[DFT-HSE06] 1T-Li2NiO2, (0001)-oriented surface, 4.9 Å film (remark: doubtful: two programs disagree under PBEsol): calculated band gap = 3.1 eV
[DFT-r2SCAN] InAlPSb [P3m1], Bi_Sb center, 11.1% Bi: lattice constant a = 4.223 Å, lattice constant c = 7.093 Å, mean distance from the doped site to its 4 nearest neighbours = 2.763 Å, change in volume per atom = 0.468 %
[PET-OMat-S (machine-learned potential)] La2Ni2Ga [P4/mbm]: lowest optical phonon at the zone centre (negative if imaginary) = 30.94 cm⁻¹
[vdW-DF2] TiWMo2Se4Te4 [Cm]: density of states within about 0.4 eV of the Fermi level = 0.461 states/eV per atom, energy of mixing from WMoSe2Te2 and TiMoSe2Te2 in the C2/m structure = 2.623 meV/atom
[DFT-HSE06] MgIrPtZn [F-43m], N_i[0] center, 32-atom cell, from the pure elements (remark: doubtful: it includes the strain energy of another functional's geometry): formation energy = 3.6 eV
[DFT-r2SCAN] Li2ZnSi [P-3m1]: lattice constant a = 4.184 Å, lattice constant c = 8.233 Å
[DFT-r2SCAN] Ti3VC3 [Cmcm]: density of states within about 0.4 eV of the Fermi level = 0.428 states/eV per atom
[DFT-PBEsol] Zr5TiN6 [P-3m1], V_N[0] center (site 2 of 3), 36-atom cell: density of states within about 0.4 eV of the Fermi level = 0.360 states/eV per atom
[DFT-r2SCAN] Pd4PtNiGe3 [P1], Pt_Ge[0] center (site 3 of 3), 27-atom cell: mean outward shift of the defect site's first shell of neighbours = 0.105 Å, largest shift of a host atom = 0.603 Å
[DFT-r2SCAN] ordered Sc0.2Al0.8N [Cm], Sc_Al[0] center (site 3 of 4), 50-atom cell: mean outward shift of the defect site's first shell of neighbours = 0.152 Å, largest shift of a host atom = 0.166 Å
[optB86b-vdW] VPd [P4/nmm]: density of states within about 0.2 eV of the Fermi level = 1.039 states/eV per atom
[DFT-r2SCAN] SO3 [P2_1/c], Fe_S center, 1 in 8: net spin moment of the cell = 2 μB, largest spin moment on one atom = 1.160 μB
[TASK] Ba5Au2O8 [I4/mmm], Zn_Au center, 1 in 4: net spin moment of the cell = 0.997 μB, largest spin moment on one atom = 0.202 μB
[MACE-MPA-0 (machine-learned potential)] Cd5B3O9F [Cm], neutral Cd vacancy (next to 2 F and 4 O), 36-atom cell, from the pure elements: formation energy = 3.9 eV
[DFT-PBEsol] Au9Sn [C2/m]: lattice constant a = 9.325 Å, lattice constant b = 4.151 Å, lattice constant c = 9.080 Å, density = 17.88 g/cm³, mean distance to the nearest neighbour = 2.872 Å, β of the conventional cell = 91.79 °
[DFT-HSE06] ZrVSb [I4/mmm], (001)-oriented surface, 14.3 Å film: calculated band gap = 0.0 eV